We ran transition-state theory on rev-vdW-DF2//r²SCAN+rVV10 on the reaction Ru(tmm)(CO)3 → Ru(tmm)(CO)2* + CO* (Ru(tmm)(CO)3 = tricarbonyl(trimethylenemethane)ruthenium) at a full inhibitor layer of benzotriazole (bound by benzotriazole → C6H5N3*; 1.9 per nm²), less one molecule per cell, on clean Ru(0001) (1.57 nm² surface unit cell, gas-phase pressure of 10 Pa) (remark: not checked against measurements; with estimated vibrations) and found that its log10(k_−1/s⁻¹) for the reverse step at 250 °C is 10.7 and its base-10 logarithm of the per-site forward rate in s⁻¹ at 250 °C, assuming no reverse reaction is 4.2.

When the reaction H2(g) + Br* → H* + HBr(g) (exchange with a surface group; the two bonds swap partners) at a surface Ge atom on Br-terminated Ge(001)-(2×1) (2.56 nm² surface cell) is calculated with rev-vdW-DF2//r²SCAN+rVV10 (remark: not checked against measurements), the adsorption energy before reaction (negative if bound) is -0.03 eV, the overall reaction energy, from separated reactants to separated products is 0.75 eV, the pre-desorption reaction energy, from separated reactants to adsorbed products is 0.55 eV and the desorption energy E_des (gaseous product) is 0.20 eV.

When dissociative electron capture by gaseous RuS₂ to give RuS + S⁻ is calculated with PBE0-D3(BJ)//ωB97X-D3(BJ) (remark: not checked against measurements; a ground state's spin is unsure), the thermochemical threshold at 0 K is 1.47 eV.

When cubic LiIrAl₂ (Fm3̄m, No. 225) (cell and coordinates from the r²SCAN meta-GGA) is calculated with r²SCAN + Boltzmann transport with a constant relaxation time (remark: this method missed its lab check on Hall coefficients for a constant mean free path), the low-field ordinary Hall constant at 295 K (positive if hole-like) is 0.772 ×10⁻¹⁰ m³/C.

We ran RPBE on rescaled r²SCAN geometries (VASP) on Ni_Al at the (111) APB in cubic Al₃Sc (Pm3̄m, No. 221) (R = 1/2[11̄0]) (remark: not checked against measurements) and found that its segregation energy at the site closest to the fault plane (negative = bound) is 0.277 eV and its segregation energy at the lowest-energy site near the fault (negative = bound) is 0.111 eV.

When the reaction of adsorbed H₂O with adsorbed O to give 2 adsorbed OH on Mo(321) is calculated with harmonic transition-state theory on RPBE//rev-vdW-DF2 (remark: no saddle, as the path falls straight to the products), the log10 of the forward rate constant in site⁻¹ s⁻¹ at 200 °C and unit coverages is 9.8, the log10 of the forward rate constant in site⁻¹ s⁻¹ at 300 °C and unit coverages is 10.1, the log10 of the forward rate constant in site⁻¹ s⁻¹ at 400 °C and unit coverages is 10.3 and the base-10 logarithm of the per-site reverse rate constant in s⁻¹ at 300 °C and unit coverages is 1.7.

We ran r²SCAN+rVV10//rev-vdW-DF2 on trigonal Ni₂Al₃ (101̄1) (P3̄m1, No. 164) (outer planes as cut: Ni/Ni/Al/Al2 at depths of 0.0/0.1/1.4/1.5 Å, axes: 4.0 × 4.0 × 4.9 Å) (remark: not checked against measurements) and found that its surface formation energy (at mid-range chemical potentials) is 3.4 J/m^2.

We ran DFT (LDA) on tetragonal (P42/nmc) HfO2 with Ce on 6.25% of the cation sites (clamped to the polar phase's (111) plane at 0% biaxial strain, in its own lowest orientation, one quasi-random Hf30Ce2O64 cell) (remark: the same calculation in r2SCAN+rVV10 missed its lab check) and found that its energy relative to the polar orthorhombic Pca2_1 film is 52.5 meV per formula unit.

We ran r²SCAN+rVV10//rev-vdW-DF2 on the reaction Rh(EtCp)(CO)2* + O* → Rh(cyclo[C(CHCH3)CHCHCHCH])(CO)2* + OH* on Rh(111) (remark: the same calculation in rev-vdW-DF2 missed its lab check; the barrier may be too low, as DFT didn't follow the whole path; the slab's lower magnetic state isn't used) and found that its transition-state energy relative to the separately adsorbed reactants is 0.99 eV.

We ran ωB97M-V//r²SCAN+rVV10 on the reaction BuSH → SBu* + H* (by S-H scission, opening one of the surface's Si-O bonds; BuSH = butanethiol) on dehydrated surface of amorphous SiO₂ bearing strained, exposed Si centers and 1.4 free OH groups per square nanometer (1.45 nm² supercell) (remark: not checked against measurements; one patch of a glass that a learned potential made; the slab has a lower form) and found that its E(adsorbed products) − E(separated reactants) is -1.98 eV.

We ran LAK on r²SCAN geometries on an H atom (of a hydroxyl; nearest O at 1.020 and 1.54 Å; its O has In at 2.16 Å (which has 5 O), In at 2.24 Å (6 O), In at 2.30 Å (6 O)) at interstitial H (charge +1; as a hydroxyl; nearest metals In at 2.3 Å, In at 2.6 Å, In at 2.7 Å, In at 2.7 Å and Ga at 3.0 Å) in amorphous In-Ga-Zn oxide (In:Ga:Zn = 2:2:1) (remark: such values missed their lab check, which had only other elements; a learned potential made the glass; includes a lasting rearrangement of the glass) and found that its ²H quadrupole coupling constant C_Q is 0.149 MHz and its electric-field-gradient (EFG) asymmetry η is 0.07.

We ran PBE0-D3(BJ)//ωB97X-D3(BJ) on the gas-phase dissociative electron attachment e⁻ + Rh(Me-amd)(CO)2 → Rh(CO)2⁻ + Me-amd (Me-amd: N,N'-dimethylacetamidinato) (remark: not checked against measurements) and found that its thermochemical threshold at 0 K is 1.72 eV.

When beta-Ta₂H (r2SCAN-relaxed structure, a < b < c) is calculated with DFT-HSE06, the ⟨v_F⟩ is 7.53 ×10⁵ m/s.

When the reaction Al* + F* + Ga(NMe2)3(g) → Al(NMe2)* + GaF(NMe2)2(g) at the added Al atom (originally bonded to 5 F) on α-AlF₃(011̄2) + 1 AlF₃ (1.92 nm² surface cell) is calculated with r²SCAN+rVV10 (remark: not checked against measurements), the reaction energy for uptake of the ligand is -0.37 eV.

We ran optB88-vdW//r²SCAN+rVV10 on the reaction C7H5O* + H2O → benzaldehyde + OH* at a full inhibitor layer of benzaldehyde (bound by benzaldehyde → C7H5O* + ½ H2; 2.0 per nm²) on bare W(110) (1.48 nm² cell) (remark: r2SCAN+rVV10 missed its lab check on layers' densities and losses) and found that its E_TS relative to the separated reactants is 0.06 eV, its E(adsorbed products) − E(separated reactants) is -1.24 eV, its energy of the separated products relative to the separated reactants is 2.79 eV, its energy of the separated products relative to the separated reactants, with surface annealing is 2.49 eV and its desorption energy E_des of the gas-phase product is 4.03 eV.

We ran DFT-r2SCAN on monoclinic (P21/c) ZrO2 with Y on 3.12% of the cation sites, Sc on 3.12% of the cation sites and compensating vacancies on 1.56% of the O sites (stress-free, one quasi-random Zr30YScO63 cell) (remark: not checked against measurements) and found that its theoretical bandgap energy (counting any defect levels) is 4.0 eV.

We ran r²SCAN+rVV10//rev-vdW-DF2 on the H-transfer step from adsorbed PH₃ to the Ir(111) surface, PH₃* → PH₂* + H* (remark: the same calculation in rev-vdW-DF2 missed its lab check; the saddle is mainly another motion than the bond's breaking) and found that its barrier height from the adsorbed reactant to the transition state is 0.26 eV and its E_TS relative to the gas-phase reactant is -1.94 eV.

When non-polar orthorhombic (Pbcn) HfO2 with uncompensated vacancies on 1.56% of the O sites (Hf₃₂O₆₃ periodic cell, no epitaxial constraint, relaxed lattice) is calculated with DFT (LDA) (remark: not checked against measurements), the shortest pseudocubic lattice parameter is 4.896 Å, the intermediate pseudocubic lattice constant is 5.134 Å and the pseudocubic long-axis length is 5.615 Å.

When the gas-phase ion-pair formation e⁻ + Co(SiH3)(CO)2 → Co(SiH3)(CO)⁻ + CO⁺ + e⁻ is calculated with r²SCAN-D4//ωB97X-D3(BJ) (remark: not checked against measurements; a ground state's spin is unsure), the thermochemical threshold at 0 K is 13.36 eV.

When a vacant N site (Vac_N) in GaN (ground-state configuration in each charge state) is calculated with DFT-HSE06 (remark: not checked against measurements), the ΔE_f (q = +1, E_F = E_VBM) at a hydrostatic volume change ΔV/V_0 = -1.5% is -22 meV, the ΔE_f (q = +1, E_F = E_VBM) at a hydrostatic volume change ΔV/V_0 = +1.5% is 10 meV, the strain-induced shift in formation energy under -2% in-plane biaxial strain on (001), q = +1, E_F = E_VBM is -33 meV, the strain-induced shift in formation energy under +2% in-plane biaxial strain on (001), q = +1, E_F = E_VBM is 67 meV, the formation energy at -1% strain under [100] uniaxial stress relative to the unstrained crystal, charge state +1, energetically most favourable orientation, Fermi level at the valence band maximum is 36 meV and the formation energy at +1% strain under [100] uniaxial stress relative to the unstrained crystal, charge state +1, energetically most favourable orientation, Fermi level at the valence band maximum is 29 meV.

We ran HSE06 ΔSCF on r²SCAN geometries on an O atom (of a hydroxyl; neighbours In at 2.18 Å (which has 5 O), In at 2.19 Å (5 O); H at 0.982 Å; 0.98 Å from the defect) at interstitial H (charge +1; as a hydroxyl; nearest metals In at 2.6 Å, In at 2.6 Å, In at 3.0 Å, In at 3.1 Å and In at 3.2 Å) in amorphous In-Ga-Zn oxide (In:Ga:Zn = 10:1:1) (remark: a learned potential made the glass; includes a lasting rearrangement of the glass; without the cell's charged background, about 0.2 eV higher per unit of positive charge) and found that its O 1s chemical shift in binding energy, referenced to the average of all O sites in the defect-free film is 1.10 eV.

When the gas-phase reaction HfCl4 + SiH(OSiH3)3 → HfHCl3 + SiCl(OSiH3)3 (second reactant: a molecular model of a hydride; surface modeled: silica) is calculated with PBE0-D3(BJ)//ωB97X-D3(BJ) (remark: not checked against measurements), the molar reaction enthalpy Δ_rH at T = 298 K is 94.7 kJ/mol.

We ran ωB97M-V//ωB97X-D3(BJ) on the appearance of O⁺ from gaseous TeOF₃ under electron impact (co-products: TeF₃ + 2 e⁻) (remark: not checked against measurements) and found that its thermochemical threshold at 0 K is 16.70 eV.

When an isolated system of one neutral helium atom and one neutral copper atom (lowest-lying state found, central collision (b = 0), energy in the centre-of-mass frame) is calculated with scalar-relativistic CCSD(T) (remark: not checked against measurements), the closest-approach distance at 1000 eV is 0.223 Å and the closest-approach distance at 3000 eV is 0.1238 Å.

We ran r²SCAN + Boltzmann transport with a constant mean free path on CsCl-type LiHg (cell and coordinates from the r²SCAN meta-GGA) (remark: not checked against measurements) and found that its [ρ(B) − ρ(0)]/ρ(0) (orbital, B ⊥ J, mean of three axes, Bλ = 100 T nm) is 0.39 %, its [ρ(B) − ρ(0)]/ρ(0) (orbital, B ⊥ J, mean of three axes, Bλ = 1000 T nm) is 17 %, its orbital magnetoresistance with field parallel to current (average of three axes, B times mean free path = 100 T nm) is 0.15 % and its orbital magnetoresistance with field parallel to current (average of three axes, B times mean free path = 1000 T nm) is 5.8 %.

When AlMe2Cl adsorbed on bare WC(0001), ending in W (coverage 1.14 per nm², intact) is calculated with r²SCAN+rVV10 (remark: this method missed its lab check; at best metastable, as a reacted form is lower in r2SCAN+rVV10), the adsorption energy relative to ½ [AlMe2Cl]2 is -1.63 eV.

We ran ωB97M-V/SMD//B3LYP-D4 with 12 explicit outer waters and a learned potential's vibrations on the aqueous conversion of [TiF(OH)4(H2O)]⁻ (octahedral, singlet) to [TiOF(OH)2]⁻ (tetrahedral, singlet) (balanced by liquid water) (remark: not checked against measurements; unsure by about 10 kJ/mol) and found that its ΔG° at 25 °C is 11.0 kJ/mol.

We ran RPBE//rev-vdW-DF2 on bond cleavage in SiHCH₃* yielding CH₃* and SiH* on a hexagonal MoSi₂(101̄1) surface terminated by Si atoms and found that its barrier height from the adsorbed reactant to the transition state is 1.18 eV.

When an isolated system of one neutral scandium atom and one neutral molybdenum atom (ΔE = E_pair − ΣE_atom, lowest electronic state identified) is calculated with scalar-relativistic CCSD(T) (remark: not checked against measurements; less sure, as one determinant describes the pair poorly), the interatomic potential energy U(r) at r = 1.8 Å is 0.133 eV and the interatomic potential energy U(r) at r = 2 Å is -0.906 eV.

We ran CCSD(T)//ωB97X-D3(BJ) on the polar dissociation of an isolated TiOCl molecule to TiO⁺ and Cl⁻ by electron impact (remark: not checked against measurements; some of this molecule's thresholds have a large triples correction) and found that its thermochemical threshold at 0 K is 7.96 eV.

When the polar dissociation of an isolated RuCl₂ molecule to RuCl⁺ and Cl⁻ by electron impact is calculated with CCSD(T)//ωB97X-D3(BJ) (remark: not checked against measurements), the thermochemical threshold at 0 K is 8.65 eV.

When the Σ3 (110)/(114)[1-10] asymmetric tilt grain boundary in rock-salt ZrN is calculated with r²SCAN + Landauer transport (remark: this method missed its lab check on pure metals' clean boundaries; may not be converged), the specific resistance (resistance × area) is 1.53 fΩ m², the average reflection probability R for electrons incident from the (110) grain is 63.7 %, the average reflection probability R for electrons incident from the (114) grain is 62.3 % and the Landauer G/A is 0.4125 ×10¹⁵ S/m².